NiCoGeSi [Pmm2, #25], +2.4% (010) biaxial strain by DFT (r2SCAN) → density of states N(E) averaged over approximately E<sub>F</sub> ± 0.2 eV 0.566 states/eV per atom, ⟨v<sub>F</sub>⟩ 2.920 10⁵ m/s
ScN [Fm-3m], on the lattice of TiN by r2SCAN+rVV10 → density of states N(E) averaged over approximately E<sub>F</sub> ± 0.2 eV 0.020 states/eV per atom, G<sub>Hill</sub> 254.2 GPa, VRH Young's modulus 636.4 GPa, elastic stiffness constant C<sub>11</sub> 913.9 GPa, elastic stiffness constant C<sub>12</sub> 184.0 GPa, elastic stiffness constant C<sub>44</sub> 198.8 GPa
FeCo [Amm2, #38] by DFT (PBE) → density of states N(E) averaged over approximately E<sub>F</sub> ± 0.2 eV 0.877 states/eV per atom, spin polarisation in the vicinity of the Fermi level -62.55 %, maximum local spin moment 2.691 Bohr magnetons [experiment: FeCo (Pm-3m): ordered moment = 2.9 μB (for Fe)]
Sn<sub>2</sub>Au<sub>3</sub>Ni<sub>3</sub> [R-3m, #166] by DFT (r2SCAN) → density of states N(E) averaged over approximately E<sub>F</sub> ± 0.2 eV 0.435 states/eV per atom
CuCl2 [P4/mmm] by PBE+D3(BJ) → density of states N(E) averaged over approximately E<sub>F</sub> ± 0.2 eV 0.534 states/eV per atom, ⟨v<sub>F</sub>⟩ 4.389 10⁵ m/s, E − E(R-3m) 183.5 meV per atom
Cu<sub>3</sub>NbTi<sub>2</sub> [P3m1, #156], 15 GPa by RPBE → density of states N(E) averaged over approximately E<sub>F</sub> ± 0.2 eV 0.954 states/eV per atom
Co<sub>6</sub>WTa [P-6m2, #187], -1% uniaxial strain parallel to [0001] by DFT (PBE) → density of states N(E) averaged over approximately E<sub>F</sub> ± 0.2 eV 0.912 states/eV per atom
Nb3ZrN4 [C2/m] by TPSS → density of states N(E) averaged over approximately E<sub>F</sub> ± 0.2 eV 0.313 states/eV per atom